Calculated properties

crystal & case & functional & remark & result \\
\hline
gas-phase NH3 activation by RhCl3 through oxidative addition to yield RhH(NH2)Cl3 & - & ωB97M-V on a saddle from the learned potential OrbMol-v2 & not checked against measurements; DFT didn't confirm this saddle; a ground state's spin is unsure & transition-state electronic energy relative to the separated reactants (singlet path) 128.0 kJ/mol \\
amorphous InGaZnO4 with 6.9 OH per nm² & surface Zn atom (bonded to 3 O, and to I of the adsorbate; 0.8 Å below the adsorbate-free surface's top heavy atom) beside reacted SiH2I2 (split into SiH2 (on O), I (on Zn) and I (on In)), coverage 0.86 per nm² & r²SCAN on r²SCAN+rVV10 geometries & one small patch, and a learned potential made the glass; the surface is metastable, as it has a lower form; other products may be lower & Bader charge of Zn (ground state) 1.17 e; Bader charge of Zn (with the core hole, counting its charge) 1.70 e \\